Compound  System  Functional  Energy of formation [eV per atom]
PbPTe<sub>3</sub>  2D sheet  PET-OMAD-S (machine-learned potential)  -0.05